DFT results

orthorhombic Nb₂SrSe₄ (#57) was studied in hybrid DFT (HSE06), where its theoretical direct band gap equals 1.20 eV, its crystallographic density Dx equals 5.90 g/cm³ and its energy above the lowest-energy combination of other phases equals 19 meV per atom.
cubic W₂CsO₆ (#227) was studied in DFT (r2SCAN), where its cell volume per atom equals 15.3 Å³ per atom.
Within hybrid DFT (HSE06), cubic La₂BaO₄ (#227) is found to have a highest zone-centre vibrational wavenumber from HSE06, excluding the LO shift of 495 cm^-1, a HSE06 IIR of the most intense line of 2072 km/mol per formula unit, a HSE06 total integrated infrared absorption intensity per unit volume of 39.64 km/mol per Å³ and a relative contribution of the most intense peak to the total infrared intensity at the HSE06 level of 36 %.
Within phonons at Γ and the response to a field (r2SCAN), schafarzikite-type MgSb₂O₄ (temperature: 900, bands: hse06, carriers: electrons, doping: 19) is found to have a DC dielectric constant specified in the AMSET settings of 9.1 and an effective polar-mode energy Epo of 51 meV.
Within hybrid DFT (HSE06), ZnInNS (P3m1) is found to have a theoretical energy band gap of 1.03 eV.
tetragonal Pb₂CaSr₅O₈ (#121) was studied in DFT (r2SCAN), where its magnetic moment equals 0.00 Bohr magnetons per atom.
Co2InP (Pmmn) was studied in DFT (PBEsol), where its incompressibility equals 156 GPa.
trigonal BS (#164) was studied in HSE06+D3, where its cell volume per atom equals 13.3 Å³ per atom.
Within vdW-DF-cx, monoclinic GaYC (#12) (spin polarisation off) is found to have a crystallographic density Dx of 6.00 g/cm³ and a density of states at the Fermi level of 0.157 per eV per atom.
orthorhombic CuLa₆Sb₂ (#44) (spin polarisation off) was studied in DFT (r2SCAN), where its crystallographic density Dx equals 6.73 g/cm³, its E_coh per atom equals 4.34 eV per atom and its density of states at the Fermi level equals 1.038 per eV per atom.
Within DFT (r2SCAN), ScMnCo2Si2 (P21/m) is found to have a cell volume per atom of 13.2 Å³ per atom.
A (131)-oriented surface of orthorhombic WErB₄ (#65) was studied in DFT (r2SCAN), where its γ_surf equals 2.53 J m-2.
A (01-11)-oriented surface of trigonal Sn₃SbAs₂ (#164) was studied in r2SCAN+rVV10, where its γ_surf equals 0.60 J m-2.
A (010)-oriented surface of orthorhombic Al₂NiY (#63) (spin polarisation off) was studied in DFT (r2SCAN), where its E_vac − EF equals 2.66 eV.
monoclinic Bi₇YRb₈O₁₆ (#3) (spin polarisation off) was studied in DFT (r2SCAN), where its cell volume per atom equals 21.3 Å³ per atom.
Within r2SCAN+rVV10, cubic TiCu₃Te₄ (#215) is found to have a cell volume per atom of 25.0 Å³ per atom.